Calculated properties

1. LiSeAsS (Cm): LDA (remark: doubtful: it includes the strain energy of another functional's geometry) energy of formation -0.68 eV per atom
2. Pb4S3Se (Pmmm): GW (G0W0@r²SCAN) computed widest gap near the Fermi level 0.647 eV, computed gap between filled and empty levels 0.647 eV
3. HfSe5 (Cmcm): rVV10 shear modulus (Hill average) 10.97 GPa, Young's modulus (Hill average) 29.38 GPa, highest zone-centre vibration of the computed cell 272.1 cm⁻¹, Poisson's ratio (Hill average) 0.339
4. Pt3TeS4Se, freestanding sheet: r²SCAN (remark: doubtful) electron affinity 3.98 eV
5. Ti-Nb-Al compound Ti2NbAl5 (I4/mmm), (100) surface plane, 7.8 Å thick film: r²SCAN density of states within about 0.2 eV of the Fermi level 0.632 states/eV per atom
6. barium zinc mercury oxide Ba4ZnHgO6 (Cc): PBEsol volume 17.9 Å³ per atom
7. BaCoO3 (Cmcm), (100) surface, 5.7 Å film: r²SCAN+rVV10 ionization potential 3.86 eV
8. Hf-Bi compound Hf5Bi4 (I4/m): BEEF-vdW computed band gap 0.00 eV
9. Ti-V-Cr-Cu compound Ti6V6CrCu2 (Fmmm): r²SCAN volume 14.3 Å³ per atom
10. Ir-Rh compound Ir4Rh (R-3m), (10-11) surface plane, 7.0 Å thick film: HSE06 work function 5.20 eV
11. Ti3Pd5 (P4/mmm): HSE06 density of states within about 0.4 eV of the Fermi level 0.469 states/eV per atom
12. CaSn2S5 (P-1), (010) surface, 12.8 Å film: HSE06 electron affinity 4.92 eV
13. Pd-Ni-Au-In compound PdNiAuIn2 (P3m1), (11-20) surface plane, 8.7 Å thick film: HISS (remark: doubtful: it includes the strain energy of another functional's geometry) surface energy 1.09 J/m²
14. Y-Ag-Zn compound Y4AgZn (P4/mmm), (101) surface plane, 10.2 Å thick film: vdW-DF3-opt2 work function 3.17 eV
15. indium aluminum arsenide InAl2As3 (Cc), B(Al) (site 1 of 2), on 1 of 12 sublattice sites: HSE06 computed widest gap near the Fermi level 1.790 eV, computed gap between filled and empty levels 1.790 eV
16. silver tin selenide Ag2Sn3Se8 (C2/m), In(Sn) (site 2 of 2), on 1 of 6 sublattice sites: PBEsol substitution energy 0.19 eV
17. Cs2LiIrBr6 (P-3m1), Te substituting for Br, 1 in 18: DD-RSH-CAM (remark: doubtful) computed widest gap near the Fermi level 2.618 eV
18. CdZn2S2Se (11-20) surface (R3m), 7.9 Å thick film: HSE06 computed smallest direct gap 2.951 eV
19. Ta-W-Mo compound Ta2WMo (P4mm), (110) surface plane, 4.5 Å thick film: v2-sregTM work function 4.68 eV
20. PtPdNi2 (R-3m): SevenNet-0 (machine-learned potential) shear modulus (Hill average) 61.57 GPa, Young's modulus (Hill average) 168.0 GPa, elastic constant C11 314.0 GPa, elastic constant C12 152.6 GPa, elastic constant C13 137.3 GPa, elastic constant C33 375.9 GPa
21. Ga3Bi (P4mm), In substituting for Bi, 1 in 8: r²SCAN (remark: doubtful) substitution energy -0.32 eV
22. HgSbTeI (Cm): r²SCAN mean electron mass 0.26 electron masses
23. yttrium scandium indium nitride Y3ScIn4N8 (Cm), Pb(In) (site 3 of 4), on 1 of 8 sublattice sites: r²SCAN substitution energy 2.13 eV
24. La2Bi2O4IBr3 (I4mm): vdW-DF-C09 (remark: doubtful: it includes the strain energy of another functional's geometry) energy of mixing from LaBiO2I2 and LaBiO2Br2 in the P4mm structure 23.54 meV/atom